We ran r2SCAN meta-GGA on AgO7P2Sc in C2, no. 5 and found that its formation energy relative to the convex hull is 15 meV/atom, its cohesive energy is 5.56 eV per atom and its mass density is 4.08 g/cm3.
When BaC2Ni in Amm2, no. 38 is calculated with r2SCAN + spin-orbit coupling, the spin-splitting energy ΔE (VB) is 120 meV and the spin-orbit-induced spin splitting in the conduction band is 36 meV.
When AlCuP2Se6 in R3, no. 146 is calculated with r2SCAN+rVV10, the Al quadrupolar coupling constant C_Q (absolute value) is 0.638 MHz and the highest zero-field quadrupole resonance frequency of the Al nuclei is 0.191 MHz.
We ran r2SCAN+rVV10 on Cs2GeHgS4 in C2, no. 5 and found that its average volume per atom is 30 A^3/atom.
When HfRhGa in P-62m is calculated with r2SCAN meta-GGA, the 5d orbital population per Hf atom (occupied states) is 2.9, the Hf 5d-band center vs. E_F (occupied states) is -2.67 eV, the 4d orbital population per Rh atom (occupied states) is 8.3, the Rh 4d-band center vs. E_F (occupied states) is -3.01 eV, the 4s orbital population per Ga atom (occupied states) is 1.1 and the Ga 4s-band center vs. E_F (occupied states) is -7.03 eV.
We ran r2SCAN meta-GGA on Ca3Au2Zn in Pnma and found that its average QTAIM atomic volume of Ca is 15.9 Å³, its average QTAIM atomic volume of Au is 41.8 Å³ and its average QTAIM atomic volume of Zn is 23.4 Å³.
When AlCrLi4O6 in C2, no. 5 is calculated with r2SCAN+U shifted to the HSE06 gap, the refractive index in the long-wavelength limit is 2.24, the electronic contribution to the dielectric constant is 5.02, the refractive index at a wavelength of 589 nm is 2.77, the static electronic birefringence is 0.202, the Δn at 589 nm is 0.646 and the lowest photon energy with direct absorption coefficient α_dir ≥ 1 μm⁻¹ is 2.06 eV.
We ran r2SCAN meta-GGA on P4Rh4Y3 in Immm, no. 71 and found that its 4d orbital population per Y atom (occupied states) is 2.2, its 4d orbital population per Rh atom (occupied states) is 8.3, its Rh 4d-band center vs. E_F (occupied states) is -2.97 eV, its 3p orbital population per P atom (occupied states) is 3.6 and its P 3p-band center vs. E_F (occupied states) is -4.37 eV.
We ran r2SCAN meta-GGA on Cs3F7Nb in Cm, no. 8 and found that its μ_0M_s is 0.047 T.
When Pb4MnS5 in I4 is calculated with r2SCAN+rVV10 shifted to the HSE06 gap, the calculated offset of the absorption onset above the band gap is 0.16 eV, the lowest photon energy with direct absorption coefficient α_dir ≥ 10 μm⁻¹ is 2.21 eV, the linear absorption coefficient (direct transitions, 589 nm) is 6.5 per μm and the photovoltaic efficiency limit of a 0.5 μm film from direct optical transitions is 25.4 %.
We ran r2SCAN meta-GGA on Nb2PdRh9 in P4/mmm, no. 123 and found that its Bader partial charge averaged over Nb sites is 1.52 e, its Bader partial charge averaged over Rh sites is -0.33 e and its Bader partial charge averaged over Pd sites is -0.10 e.
We ran r2SCAN+U on AcCoCsO4 in P21/m, no. 11 and found that its effective electron mass at 6° to the a* axis is 29 m_e.